crystal  space group  system  theory  remark  result
hydroxylated wurtzite ZnO(0001) (5.6 bridging OH/nm²)  -  C atom (in C4H10In; bonded to 2 H, C and In; one of 2 alike) of the adsorbed product of the step O-H* + InEt3 → O-InEt2* + C2H6, coverage 0.92 per nm²  r²SCAN on r²SCAN+rVV10 geometries  the slab has an unscreened polarization field; the product may have lower forms  Bader charge on C in the ground state -0.32 e; net Bader charge of the core-ionized carbon atom, core-hole charge included -1.11 e; number of electrons gained by the adsorbate on core-hole formation from Bader analysis, which overestimates the charge transfer 0.17
layered hexagonal (held flat) GaN with Lu on 33.3% of the cation sites  -  clamped to the wurtzite phase's (0001) plane at -2% biaxial strain, one quasi-random Ga32Lu16N48 cell  r²SCAN+rVV10  not checked against measurements  a-axis lattice parameter 3.291 Å; lattice constant c 5.430 Å
a-Si3N4 with 4.3 NH2/nm² and 4.3 NH/nm²  -  etch step (*N)2(*NH)Si(NH2) + HF(g) + NH3(g) → (*N)2SiF(NH2)···*NH2 + NH3(g) (HF adding across the Si-N back bond (to *NH), with NH3 as the proton's relay), at the Si that starts bonded to N at 1.71, N at 1.71, N at 1.81 and N at 1.85 Å, 1.16 nm² cell  RPBE//r²SCAN+rVV10  not checked against measurements; a proton is already shared or passed in the adsorbed state; one patch of a glass that a learned potential made; one site of one small amorphous model; the surface is metastable, as it has a lower form  simultaneous adsorption energy of both reactant molecules (below zero when bound) -0.68 eV
a-In–Ga–Zn–O with cation ratio In:Ga:Zn = 4:1:1  -  O atom (bonded to 4 In; 2.98 Å from the defect) at an O vacancy (charge 0; the missing O was bonded to 4 In; nearest metals In at 1.8 Å, In at 2.0 Å, In at 2.4 Å, In at 2.7 Å and In at 3.6 Å)  HSE06 on r²SCAN geometries  such values missed their lab check; a learned potential made the glass; it may ionize in a larger cell  nuclear quadrupole coupling constant C_Q of ¹⁷O -2.07 MHz
hydroxylated bixbyite Y2O3(111), with 3.1 bridging OH per nm², after adsorbing 0.5 HCl per nm²  -  1.94 nm² cell  r²SCAN+rVV10  -  vacuum-level shift ΔE_vac from the unmodified surface, with the slab-interior potential as reference 0.30 eV
amorphous oxide of Ga and Zn in the atomic ratio 2:1  -  O atom (bonded to 2 Ga and 1 Zn; 3.43 Å from the defect) at an O vacancy with two H 3.4 and 5.8 Å away (charge +2; as one H on metal and a hydroxyl; the missing O was bonded to 2 Ga and 1 Zn; the metals nearest to the vacant site are Ga at 1.7 Å, Ga at 2.0 Å, Zn at 2.2 Å, Ga at 3.3 Å and Zn at 3.4 Å)  HSE06 on r²SCAN geometries  such values missed their lab check; a learned potential made the glass; includes a lasting rearrangement of the glass  nuclear quadrupole coupling constant C_Q of ¹⁷O 5.77 MHz
Si  Fd-3m  interstitial Ca at the 90° Shockley partial, Burgers vector 1/6⟨112⟩, line along ⟨110⟩, glide plane (111), core structure: glide set, with the single-period reconstruction, one defect per 15.4 Å of line  DFT (r2SCAN)  this method missed its lab check; the clean core has a lower form, which was corrected for  dislocation binding energy of the defect with charge +2, positive if attractive 2.10 eV; dislocation binding energy of the defect with charge +1, positive if attractive 2.19 eV
vapor-phase conversion of Ti(CH3)Cl3 and AlI3 into TiCl3I and Al(CH3)I2 by exchange of ligands  -  -  PBE0-D3(BJ) on a saddle from the learned potential OrbMol-v2  not checked against measurements; DFT didn't confirm this saddle  electronic energy of the singlet transition state relative to the separated reactants 6.3 kJ mol⁻¹
a-In–Ga–Zn–O with cation ratio In:Ga:Zn = 3:1:1  -  Zn atom (bonded to 4 O; 2.51 Å from the defect) at an O vacancy (charge 0; the missing O was bonded to 2 In and 2 Zn; nearest metals In at 1.6 Å, In at 1.8 Å, Zn at 2.3 Å, Zn at 2.5 Å and Zn at 3.2 Å)  LAK on r²SCAN geometries  such values missed their lab check; a learned potential made the glass; includes a lasting rearrangement of the glass  ⁶⁷Zn quadrupole coupling constant (C_Q) 26.7 MHz
elementary step SiH2Cl2(ads) → SiH2Cl(ads) + Cl(ads) on CO-precovered (5.7 nm⁻²) δ-Ni2Si(100) with Ni termination, indexed in the b < a < c setting  -  1.05 nm² cell  rev-vdW-DF2  this method missed its lab check on clean surfaces' barriers; the layer rearranges into a higher form than its reference, and a lower one may exist; an adsorbed state may be short-lived; the barrier may be too high, as the path starts above the reactants' lowest state; the saddle has no imaginary mode on a rigid slab; the barrier may be too low, as DFT didn't follow the whole path  forward barrier Ea,fwd, referenced to the adsorbed reactant 0.98 eV
the reaction CH3CH(CH3)O* → CH3CH(CH2)O* + H* on Si/Ti-terminated C54-TiSi2(131) (axes a < b < c)  -  -  rev-vdW-DF2  -  dTS(C-H), breaking bond 1.72 Å; transition-state imaginary-mode wavenumber with immobile slab atoms, sign dropped 527 cm^-1; net Bader charge of the adsorbate at the transition state -1.23 e; zero-point vibrational energy correction to the forward reaction barrier -0.21 eV
PdSi  #62  free-standing (100) nanofilm (thickness 0.84 nm), 12 atomic layers, both faces Si-terminated and cut 0.97 Å above the next Pd layer  DFT (r2SCAN)  -  g(EF), electronic density of states per atom at the Fermi level 0.238 states/(eV atom)
Ge dangling-bond defect (three Si nearest neighbors) near the interface of SiO2 with (001)-oriented relaxed Si0.75Ge0.25  -  0.5 Å into the Si0.75Ge0.25 from interface 2, total charge +1, reaction: Ge-H + H in a bond of the channel → bare Ge + H2  HSE06 + transition-state theory with a kT/h prefactor  one path at one site in one model; may include a change elsewhere in the stack; the reactants have a lower arrangement; this method missed its lab check  log10 kf (kf in s⁻¹, ZPE-corrected) at 125 °C -4.2; log10 kf (kf in s⁻¹, ZPE-corrected) at 400 °C 3.0
amorphous Ga2O3 (a-Ga2O3)  -  Ga atom (bonded to 5 O; 2.91 Å from the defect) at an O vacancy holding two H (charge +2; as one H on metal and a hydroxyl; the missing O was bonded to 3 Ga; nearest metals Ga at 1.9 Å, Ga at 2.3 Å, Ga at 2.5 Å, Ga at 2.7 Å and Ga at 2.9 Å)  DFT (r2SCAN)  not checked against measurements; a learned potential made the glass; without the cell's charged background, about 0.2 eV higher per unit of positive charge; with the core hole its sign may differ  initial-state Ga 1s core-level binding energy shift relative to the Ga average in the defect-free film 0.02 eV; initial-state Ga 1s core-level shift (CLS) from the same atom's binding energy in the pristine structure 0.14 eV
InAlP2  #115  Fe replacing Al  DFT (r2SCAN)  -  Q_Bader(Fe), q = 0 0.96 e; Q_Bader(Fe), q = -1 0.82 e; Q_Bader(Fe), q = -2 0.59 e
bixbyite In2O3  -  complex formed by Ga replacing In and an In vacancy defect, on the In site with 6 O neighbours at a mean 2.19 Å and the In site with 6 O neighbours at a mean 2.19 Å, net spin 0 μB at charge -1 and 1 μB at charge -2, in a metastable form at charge -1  HISS  one charge is never the lowest (negative U)  mass-weighted atomic displacement between the relaxed -1 and -2 charge states 6.29 amu^½ Å; largest atom displacement on changing charge state, -1/-2 0.99 Å
a-In–Ga–Zn–O with cation ratio In:Ga:Zn = 2:1:3  -  O atom (bonded to 1 In and 2 Ga; 1.85 Å from the defect) at an O vacancy (charge +2; the missing O was bonded to 2 Ga and 1 Zn; nearest metals Ga at 1.4 Å, Zn at 2.2 Å, Ga at 2.5 Å, Zn at 2.7 Å and Zn at 2.8 Å)  DFT (r2SCAN)  such values missed their lab check; a learned potential made the glass; includes a lasting rearrangement of the glass  nuclear quadrupole coupling constant C_Q of ¹⁷O 5.03 MHz; EFG asymmetry parameter η 0.03
non-crystalline CaMgSi2O6  -  reaction Mg-O + NH3 → Mg-NH2 + H-O of one molecule with one Mg-O bond, at one 1.96 Å bond picked as typical, with the attacked Mg bonded to 4 O, and the leaving O to 1 Si, 1 Mg and 1 Ca at angles of 104° and 127° to the bond  r²SCAN+rVV10  a learned potential made the glass; other bonds change too  zero-point energy correction to the pre-reaction complex energy (relative to the free gas and the empty glass) 0.13 eV
a-In–Ga–Zn–O with cation ratio In:Ga:Zn = 1:4:1  -  O vacancy holding one H (charge 0; as H on metal; the missing O was bonded to 1 In and 2 Ga; nearest metals Ga at 1.7 Å, Ga at 2.1 Å, In at 3.0 Å, Ga at 3.2 Å and Ga at 3.3 Å)  HSE06 on r²SCAN geometries  not checked against measurements; a learned potential made the glass; it may ionize in a larger cell; this form is never the stable one in HSE06  standard deviation of the full EPR spectrum due to In, Ga and H hyperfine splittings 787.3 mT; rms EPR linewidth ΔB_rms (whole pattern, In, Ga and H hyperfine structure, top-contributing nucleus left out) 16.1 mT; unpaired-spin participation ratio relative to the cell size (about 170 atoms) 0.022
dissociation of adsorbed MoO2Cl2 into adsorbed MoO2Cl and Cl on CO-precovered Mo(321) (7.2 CO per nm²)  -  1.11 nm² cell  harmonic transition-state theory on r²SCAN+rVV10//rev-vdW-DF2  the same calculation in rev-vdW-DF2 missed its lab check on clean surfaces' barriers; the barrier may be too high, as the path starts above the reactants' lowest state; the surface itself rearranges; the layer rearranges into a higher form than its reference, and a lower one may exist; may be too fast, as any rise to the separated fragments isn't counted  base-10 logarithm of the reaction probability per incident gas molecule at 300 °C, if not blocked by the layer 0.0
TaN(111)/t-HfO2(100)/TaN(111) capacitor (P42/nmc film, Ta-terminated electrodes) under short-circuit boundary conditions  -  8 cation planes thick, clamped to the polar phase's lattice, pseudocubic indices, fourfold axis in the plane along the polar phase's long axis, rock-salt TaN strained to fit the film, abrupt single-domain model, planes counted from an interface, mean of both sides  r²SCAN+rVV10  not checked against measurements; an electrode reconstructed  local density of states at the Fermi energy in cation plane 1 0.265 per eV per cation; local density of states at the Fermi energy in cation plane 2 0.029 per eV per cation; local density of states at the Fermi energy in cation plane 3 0.0020 per eV per cation; local density of states at the Fermi energy in cation plane 4 0.000185 per eV per cation
Ti5Si3  #193  V_Ti–B complex, the lowest of the inequivalent Ti sites, B next to 1 Si and 8 Ti, one Si atom moved from its own site to a site of Ti, including the vacancy's formation, B taken from α-rhombohedral B, removed Ti referred to the pure element  r²SCAN+rVV10 on rescaled r²SCAN geometries  not checked against measurements; a site further from the vacancy may bind it more  solution energy without ZPE correction 2.87 eV
o-HfO2  #29  complex formed by N replacing O and Sr replacing Hf, charge 0, spin 1/2, on the O site with 3 Hf at a mean 2.10 Å, about C1 symmetry, nucleus: Sr with 7 O at 2.34 to 2.92 Å and 1 N at 2.71 Å, part of the defect, 2.71 Å from the atom with the most spin  r²SCAN on HSE06 geometries  the electron may be partly the host's own  CQ(⁸⁷Sr) 85.4 MHz; spin density integrated over the atom's Voronoi cell 0.002 electrons
InP  -  As replacing In, charge +1, spin 1/2, about Td symmetry, nucleus: P with 1 As at 2.47 Å and 3 In at 2.60 Å, with the most spin, mean of 4 alike  DD-PBE0 on HSE06 geometries  -  spin density integrated over the atom's Voronoi cell 0.166 electrons